Calculated properties

| Compound | Symmetry | Case | Functional | Remark | Result | experiment |
|---|---|---|---|---|---|---|
| zinc-blende GeSi | F-43m | - | DFT-HSE06 | - | theoretical band gap 1.10 eV | Si0.5Ge0.5 (alloy, amorphous): optical gap = 1.43 eV (film, hydrogenated a-Si,Ge:H, about 50 at.% Ge, magnetron sputtered, Tauc plot) |
| rhombohedral WSi₂N₄ | R3m, #160 | - | r²SCAN+rVV10 | - | formation energy from the elements -1.14 eV atom⁻¹ | - |
| orthorhombic TiCrO₅ | Pnma, #62 | - | r²SCAN+U | - | magnetization M 0.00 μB per atom | - |
| Ba2PI | R-3m | - | the study of doping limits (r²SCAN, against HSE06's band edges) | - | E_F − E_V at the p-type doping limit 0.68 eV; n-type doping limit below the conduction band minimum -0.96 eV | - |
| trigonal CuNa₂N | P3̄m1, #164 | - | DFT-r2SCAN | - | volume per atom 15.6 Å3/atom | - |
| BaTa3W3N9 | P31m | - | DFT-r2SCAN | - | formation energy from the elements -0.86 eV atom⁻¹ | - |
| hexagonal Mn₅Ge₃B | P6₃/mcm, #193 | (112̄0) surface plane, slab: large | RPBE | - | carbon adsorption energy calculated with the RPBE functional 1.94 eV; oxygen adsorption energy calculated with the RPBE functional -0.25 eV; ΔE_C* − ΔE_O* (RPBE) 2.19 eV | - |
| RbK2Pt8 | P63/mmc | - | DFT-r2SCAN | - | magnetization M 0.00 μB per atom | - |
| SiP2O7 | P63/m | - | r²SCAN, harmonic | - | softest optical mode frequency at the Γ point (r2SCAN, negative for an unstable mode) 96 cm⁻¹; ω_max(Γ) (r2SCAN, no LO-TO splitting) 1291 cm⁻¹; r2SCAN frequency of the softest cell-doubling mode (imaginary shown as negative) 47 cm⁻¹; r2SCAN most negative phonon frequency (0 if no imaginary modes) -37 cm⁻¹; r²SCAN maximum phonon frequency ω_max 1296 cm⁻¹ | SiP2O7 (cubic, Pa-3): highest zone-centre phonon = 1234 cm⁻¹ (polycrystal, Ag mode, Raman spectroscopy) |
| tetragonal HfSe | I4₁md, #109 | (112) surface plane | r²SCAN+rVV10 | - | surface formation energy 1.67 J/m2 | - |
| monoclinic Fe₂Mn₆V₇ | P2/m, #10 | - | DFT-r2SCAN | - | formation energy from the elements 0.03 eV atom⁻¹ | - |
| SrMgPI | P3m1 | - | DFT-r2SCAN | - | magnetization M 0.00 μB per atom | - |
| rhombohedral Sn₂CaAs₂ | R3̄m, #166 | - | r²SCAN+rVV10 | - | formation energy from the elements -0.63 eV atom⁻¹ | - |
| orthorhombic germanium (Ge) | Cmcm, #63 | - | r²SCAN+rVV10 | - | ρ_calc 4.95 g/cm3; formation energy with respect to competing phases 115 meV atom⁻¹; cohesive energy 3.95 eV atom⁻¹ | Ge (Fd-3m): cohesive energy = 377 kJ/mol (heat of atomization); Ge (diamond cubic, Fd-3m): density = 5.35 g/cm³ (given as specific gravity) |
| triclinic Rb₂VP₂O₈ | P1̄, #2 | - | r²SCAN+U | the magnetic order is undecided | magnetization M 0.08 μB per atom | - |
| monoclinic lanthanum orthotantalate | - | - | r²SCANh | - | theoretical band gap 4.87 eV | - |